{"formula": "InGaS2", "sg": "R3m, no. 160", "case": "at the lattice parameters of InGaSe2", "xc": "PET-OMAD-S+D3(BJ) (machine-learned potential)", "lowest zone-centre optic mode frequency (negative when imaginary) [1/cm]": 53.64}